Calculated properties

Q: What does r²SCAN give for an added Pd atom in CoSi2 in Fm-3m (in a Co site, the original Co pushed off it) (remark: not checked against measurements)?
A: The defect formation energy relative to the lowest-energy Pd site at the Co-rich limit where a native defect becomes spontaneous is 0.13 eV, the defect formation energy relative to the lowest-energy Pd site at the Si-rich limit where a native defect becomes spontaneous is 1.07 eV and the ΔEf relative to the most stable Pd site (midpoint chemical potentials) is 0.60 eV.

Q: What does r2SCAN+rVV10 with HSE06 band edges give for interstitial Ru in 2H-MoTe2 in P63/mmc (in the growth that favours it most, with chemical potentials relative to the elements of -0.67 eV for Ru) (remark: a lower state may be missing; not checked against measurements)?
A: The ΔEf(q = +2) with the Fermi energy at the VBM is 2.40 eV, the ΔEf(q = +1) with the Fermi energy at the VBM is 2.40 eV, the ΔEf(q = 0) with the Fermi energy at the VBM is 2.95 eV, the ΔEf(q = -1) with the Fermi energy at the VBM is 3.71 eV, the ΔEf(q = -2) with the Fermi energy at the VBM is 4.87 eV and the energy of defect formation with the Fermi level at the gap centre is 2.95 eV.

Task: estimate the LDA result for polar orthorhombic (Pca21) Hf0.25Zr0.75O2 with Al on 12.5% of the cation sites and compensating vacancies on 3.12% of the O sites (stress-free, one quasi-random Zr21Hf7Al4O62 cell, single domain, axis 1 the long one and 3 along the polarization as counted from fluorite) (remark: not checked against measurements; a more distorted form of the stress-free polar phase is lower; functionals disagree widely).
Answer: piezoelectric coefficient d33 -5.5 pm/V and d33,f of a substrate-clamped film along the c axis -5.84 pm/V

Task: estimate the HSE06 result for an In atom (bonded to 6 O at 2.09 to 2.21 Å; 3.2 Å from the defect's centre; 2.2 Å into the amorphous In2O3 from the interface) at an In vacancy with added 3 H (charge +2; 3.5 Å into the amorphous In2O3 from the interface) in a stack of amorphous In2O3 with an amorphous HfO2 overlayer (remark: one small model of the interface; includes a wider rearrangement of the stack).
Answer: q_In (IAO, ground state) 1.22 e

Q: What does rev-vdW-DF2 give for the elementary step Al(C2H5)3* → Al(C2H5)2* + C2H5* over the Al/Co termination of CoAl(110) after deposition of 14.3 Al atoms per nm² (simulation cell of 0.91 nm² in the surface plane) (remark: the saddle has no imaginary mode on a rigid slab)?
A: The Al–C distance in the transition state, breaking bond is 2.68 angstrom, the net Bader charge of the adsorbate at the transition state is -0.53 e and the zero-point energy correction to the forward activation energy is -0.01 eV.

Task: estimate the PBEsol result for the band of the O-H stretch of hydrogen-bonded OH bonded to Al and Hf (one mode per cell) at the reacting site after the step O-H* + HfCl4 → O-HfCl3* + HCl on AlN(10-10) slab with a single H adsorbed on every top-layer N and a single OH on every top-layer Al (lateral cell size 0.9 nm²) (remark: the product may have lower forms).
Answer: ν̃_harm 3203 cm⁻¹

Task: estimate the r²SCAN result for a pair made of a boron-on-silicon substitution and an yttrium-on-hafnium substitution in HfSiO4 in I41/amd (lowest formation energy configuration for each q) (remark: the supercell may bias an open shell's anisotropy; not checked against measurements).
Answer: dΔE_f/dε for (001) in-plane biaxial strain (positive in tension), q = -1, εF = 0 at the VBM -50 meV/%, minimum ∂E_form/∂ε over orientations, uniaxial tension along [100] with lateral relaxation, charge state -1, Fermi level at Ev -27 meV/% and maximum strain derivative of the defect formation energy over orientations, uniaxial tension along [100], charge state -1, Fermi level at the VBM -20 meV/%

Task: estimate the HSE06 on r2SCAN geometries result for a Zn atom (bonded to 5 O; 3.86 Å from the defect) at an O vacancy (charge +2; the missing O was bonded to 3 Ga; nearest metals Ga at 2.0 Å, Ga at 2.2 Å, Ga at 2.2 Å, Ga at 3.1 Å and Ga at 3.6 Å) in gallium zinc oxide (amorphous, 5 Ga per 1 Zn) (remark: such values missed their lab check; a learned potential made the glass).
Answer: nuclear quadrupole coupling constant C_Q of ⁶⁷Zn -11.8 MHz

Task: estimate the harmonic transition-state theory on rev-vdW-DF2 result for the reaction AlH2(hfac)* → AlH2* + hfac* on Cu(111) (hfac: hexafluoroacetylacetonate) (remark: this method missed its lab check on barriers; DFT didn't follow the whole path).
Answer: log10 of the backward rate constant in site⁻¹ s⁻¹ at 300 °C and unit coverages 12.1 and log10 of the reaction probability per incident gas molecule at 300 °C -7.7

Q: What does transition-state theory on r2SCAN-D4//PBE0-D3(BJ) give for the gas-phase reaction Hf(NEtMe)(OMe)3 → HfH(OMe)3 + MeN=CHMe (remark: not checked against measurements; the saddle lies below the separated products)?
A: The log10 k∞ (s⁻¹) at 300 °C is -1.9 and the log10 k∞ (s⁻¹) at 400 °C is 0.4.

Task: estimate the PBE0-D3(BJ)/SMD//B3LYP-D4 result for the aqueous cleavage of the Si-Si bond of SiH2(SiH3)-SiH3 (a cluster model of silicon) by water (4 further explicit waters, in pure water, direct path with no adduct) (remark: this method missed its lab check).
Answer: free energy of activation ΔG_act (25 °C, max. rise from reactants or any prior minimum) 122.8 kJ mol⁻¹ and log10 of the per-bond transition state theory rate in s⁻¹ at 25 °C in pure H2O -8.7

Q: What does RPBE give for an undercoordinated Si atom with a dangling bond and bonds to one O and two Si near the dielectric-semiconductor interface in model 2 of the HfO2/SiO2/Si(001) stack (0.5 Å into the Si from interface 1, the upper (001) face of Si against SiO2, total charge 0, reaction: Si• + H2O → Si-OH + H) (remark: one path at one site in one model; the released atom ends up bonded, not free; not checked against measurements)?
A: The activation barrier in the forward direction is 0.43 eV, the activation energy of the reverse reaction is 1.82 eV and the reaction energy, ΔE is -1.39 eV.

Task: estimate the RPBE//rev-vdW-DF2 result for the AlH2I* → AlH2* + I* step on the (101) face of Al/Cu-terminated θ-CuAl2 (remark: this method puts whole depositions too far uphill).
Answer: ΔE of reaction with adsorbates at infinite separation 0.01 eV

Q: What does ωB97M-V/SMD//B3LYP-D4 give for water-solvated SiF3-SiH2PH2 (reactant state, dash marks the bond to be attacked)?
A: The Si(central)–Si(leaving) Wiberg index is 0.91, the charge of the central Si in Knizia's intrinsic atomic orbital scheme is 1.68 e, the q_IAO(leaving Si) is 0.33 e, the E_HOMO is -9.610 eV and the LUMO eigenvalue (state may have diffuse character) is 0.805 eV.

Task: estimate the r2SCAN ΔSCF on r2SCAN+rVV10 geometries result for a Cl atom (bonded to 3 Co of the surface; one of 4 alike) of reacted GeCl4 (split into Ge (on Co) and 4 × Cl (on Co)) on pristine cobalt (0001) substrate (at a coverage of 1.19/nm²) (remark: its lab check passed, but had no case like this; other products may be lower).
Answer: Cl 2p3/2 binding energy (referenced to the Fermi level, calibrated to one measured line) 198.63 eV

Task: estimate the r2SCAN with HSE06 band edges result for a manganese-on-zirconium substitution in ordered Hf0.5Zr0.5O2 in Cmmm (remark: less sure for a partly filled d or f shell; a charge may not be stable; the carriers may be the host's own; the host's gap may be too narrow; this method missed its lab check).
Answer: (2+/0) level relative to the valence band maximum 0.17 eV and (2+/0) level's depth below the conduction band minimum 5.13 eV

Task: estimate the PBEsol ΔSCF on r2SCAN+rVV10 geometries result for an O atom (bonded to S; accepting an H bond from O) of intact adsorbed SO2 on a-HfO2 (6.7 OH/nm²) (at a coverage of 0.84/nm²) (remark: not checked against measurements; one small patch, and a learned potential made the glass).
Answer: chemical shift ΔEb of the oxygen 1s binding energy relative to oxygen bonded to sulfur in SO2 vapour -4.22 eV

Q: What does r2SCAN+rVV10 give for the etch step (*O)2SiF2 + HCl(g) → (*O)SiClF2 + *OH (HCl breaking the Si-O back bond; once the site has reacted with 1 HF) on amorphous SiO2 surface with 1.4 free OH/nm² (Si site with initial bond lengths Si-F 1.58, 1.58 Å and Si-O 1.59, 1.61 Å, breaking the 1.59 Å bond, 1.45 nm² cell) (remark: one patch of a glass that a learned potential made; one site of one small amorphous model; the surface is metastable, as it has a lower form)?
A: The computed band gap of the thin slab before the reaction step, including surface states is 6.00 eV and the computed electronic band gap of the product-adsorbed thin slab, with surface states included is 5.71 eV.

Task: estimate the r²SCAN result for an In atom (bonded to 5 O; to 6 O without the defect; 3.68 Å from the defect) at interstitial H (charge -1; as a hydroxyl; nearest metals Ga at 2.1 Å, Ga at 2.3 Å, In at 2.4 Å, Zn at 2.7 Å and Zn at 3.2 Å) in a-InGaZnO (In:Ga:Zn = 2:3:1) (remark: not checked against measurements; a learned potential made the glass; the structure isn't a minimum in HSE06; metals trap two of the electrons, and in HSE06 such forms are almost never as stable as charge +1; without the cell's charged background, about 0.2 eV higher per unit of positive charge; with the core hole its sign may differ).
Answer: In 1s binding energy shift without final-state effects, relative to the In average in the defect-free film 0.03 eV and initial-state In 1s core-level shift (CLS) from the same atom's binding energy in the pristine structure -0.02 eV

Q: What does PW6B95-D3(BJ)//ωB97X-D3(BJ) give for the gas-phase silylation W(CH3)6 + SiH4 → W(SiH3)(CH3)5 + CH4 (remark: not checked against measurements)?
A: The singlet TS enthalpy relative to isolated reactants (T = 298 K) is 46.1 kJ mol⁻¹.

Task: estimate the r2SCAN+rVV10 result for a polar o-phase (Pca21) ZrO2 (011) film with 8 layers of metal ions and vacuum on both sides (polar axis along c, 3 H2O adsorbed on each surface and 1 H⁺ transferred from the positive to the negative surface per 38 Å² cell) (remark: not checked against measurements; some molecules are loosely bound and turn easily; sensitive to the arrangement of H; the k-mesh can miss a band edge).
Answer: electron affinity χ of the positively poled surface, referenced to the bulk conduction band minimum 1.66 eV

Task: estimate the rev-vdW-DF2 result for a 5-layer stack of WS2 in AbA BcB CaC AbA BcB stacking (sites lettered from the bottom, anions in capitals) (remark: not checked against measurements; this method probably binds layers somewhat too strongly).
Answer: interlayer E_bind (per interface) 22.55 meV/Å²

Task: estimate the DD-RSH-CAM result for a strontium-on-zinc substitution in inverse spinel Zn2SnO4 in P4122 (4c Wyckoff site, 4 O neighbors, mean distance 1.99 Å).
Answer: most positive thermodynamically stable charge state 1 e and lowest stable charge state q 0.00 e

Q: What does LAK on r2SCAN geometries give for an O atom (bonded to 1 In, 1 Ga and 2 Zn; 2.89 Å from the defect) at an O vacancy holding one H (charge -1; as H on metal; the missing O was bonded to 1 In, 1 Ga and 2 Zn; nearest metals Ga at 1.5 Å, Zn at 1.9 Å, In at 2.0 Å, Zn at 2.7 Å and Zn at 2.8 Å) in amorphous In-Ga-Zn oxide (In:Ga:Zn = 5:1:6) (remark: such values missed their lab check; a learned potential made the glass; it may ionize in a larger cell; metals trap two of the electrons, and in HSE06 such forms are almost never as stable as charge +1)?
A: The ¹⁷O QCC (C_Q) is 4.04 MHz.

Task: estimate the LAK on r2SCAN geometries result for a Ga atom (bonded to 4 O; 3.41 Å from the defect) at an O vacancy with one H 2.7 Å away (charge -1; as H on metal; the missing O was bonded to 1 In, 1 Ga and 1 Zn; the metals nearest to the vacant site are In at 1.3 Å, Ga at 1.6 Å, Zn at 2.7 Å, In at 3.1 Å and Ga at 3.4 Å) in amorphous InGaZnO4 (cooled at 270 K/ps) (remark: such values missed their lab check; a learned potential made the glass; metals trap two of the electrons, and in HSE06 such forms are almost never as stable as charge +1).
Answer: C_Q(⁷¹Ga) -12.4 MHz

Q: What does rev-vdW-DF2 give for the band of the symmetric C-H stretch of CH3 bonded to N (2 modes per cell) at the reacting site after the step SiMe3(NMe2) → SiMe3* + NMe2* on bare beta-Ga2O3 (010) (lateral cell size 1.4 nm²) (remark: the product may have lower forms)?
A: The d_avg of the bonds involved in the stretching mode is 1.104 angstrom.

Q: What does LAK on r2SCAN geometries give for GaN in the P63mc structure containing 6.1×10²⁰ zirconium impurities per cubic centimeter on 1.39% of the gallium lattice positions (periodic dopants in the neutral charge state, lattice vectors of the r2SCAN-relaxed undoped host, spin-orbit effects omitted) (remark: the same calculation in HSE06 missed its lab check)?
A: The optical effective mass along the c axis (undoped host, rigid bands, same electron concentration) is 0.346 m₀ and the m_opt,⊥c (undoped host, RBA, matched electron concentration) is 0.388 m₀.

Q: What does TASK on r2SCAN geometries give for Ge-substituted cubic BN (F-43m) ([Ge] = 1.3×10²¹ cm⁻³, 1.56% of N sites) (ordered neutral dopants, r2SCAN lattice parameters of the pristine host, site symmetry 3m, spin-orbit coupling neglected) (remark: not checked against measurements; another form is close in energy, and other methods may prefer it; one dopant per cell can't show mixed charge states)?
A: The number of itinerant carriers in the host bands per dopant is 0.00.

Q: What does HSE06 give for a substitutional silver dopant in Ge-I (at the measured lattice, charge -2, spin 1/2, about Cs symmetry, nucleus: Ge with 4 Ge at 2.44 to 2.46 Å, 2.44 Å from the atom with the most spin, mean of 2 alike) (remark: probably depends on the cell's size; sensitive to the k-mesh; the isotropic part lacks core polarization)?
A: The isotropic ⁷³Ge hyperfine constant is -5.95 MHz and the ⁷³Ge dipolar hyperfine constant T (A∥ = a_iso + 2T) is -1.49 MHz.

Q: What does HSE06 give for a Si dangling bond (backed by two Si and one O) with added SH near the interface of SiO2 on Si0.75Ge0.25(001) strained to Si (at a depth of 0.8 Å in the Si0.75Ge0.25 from interface 2) (remark: one site in one model; the site was built around H, so may be tight; a lower structure may be missing; not checked against measurements)?
A: The EB vs. free SH radical, positive if bound, constant charge 0 is 1.40 eV, the binding energy of SH (positive for bound) referenced to the free SH radical, EF at the valence-band maximum of Si0.75Ge0.25 is 1.08 eV, the SH-radical binding energy, positive if bound, Fermi level at the gap center of Si0.75Ge0.25 is 1.40 eV and the Eb(SH) relative to the isolated SH radical, Eb > 0 if bound, EF = EC of Si0.75Ge0.25 is 1.40 eV.

Q: What does PBEsol on r2SCAN geometries give for an Ir atom dissolved interstitially in amorphous Si4O5N2 (in charge state +1, EF = (E_VBM + E_CBM)/2, averaged over the most favourable site per cell) (remark: not checked against measurements; a learned potential made the glass; an electronic state is unsure)?
A: The solution energy relative to bulk Ir is 4.15 eV and the solution energy relative to an isolated Ir atom is -4.23 eV.

Task: estimate the r²SCAN result for substitutional Mo on the Al site at the Σ3 (112)[1-10] symmetric tilt grain boundary of CsCl-type IrAl (most energetically favourable site, 1 impurity atom per 0.88 nm²).
Answer: shortest Mo-Ir distance from the solute 2.52 angstrom, shortest Mo-Al distance from the solute 2.87 angstrom, q_Bader of the Mo solute 1.03 e, m_Hirshfeld of the Mo solute 0.00 μ_B and atomic volume of the Mo solute (Voronoi) 14.4 Å^3